First-principles data

At the LAK on r²SCAN geometries level, an O atom (bonded to 3 Ga; 2.84 Å from the defect) at an O vacancy with one H 3.2 Å away (charge -1; as H on metal; the missing O was bonded to 3 Ga; the metals nearest to the vacant site are Ga at 1.6 Å, In at 1.8 Å, Ga at 2.1 Å, Ga at 3.1 Å and Ga at 3.4 Å) in a-InGaO (In:Ga = 1:5) (remark: such values missed their lab check; a learned potential made the glass; metals trap two of the electrons, and in HSE06 such forms are almost never as stable as charge +1) shows a quadrupole coupling C_Q of ¹⁷O of 6.39 MHz.
At the r2SCAN level, an O atom (bonded to 1 In, 1 Ga and 1 Zn; 2.46 Å from the defect) at an O vacancy (charge +2; the missing O was bonded to 1 In, 2 Ga and 1 Zn; nearest metals In at 2.3 Å, Ga at 2.3 Å, Ga at 2.4 Å, Zn at 2.9 Å and Ga at 3.0 Å) in amorphous In-Ga-Zn oxide (In:Ga:Zn = 3:2:1) (remark: such values missed their lab check; a learned potential made the glass) shows a quadrupole coupling C_Q of ¹⁷O of 5.25 MHz and a field-gradient asymmetry η of 0.42.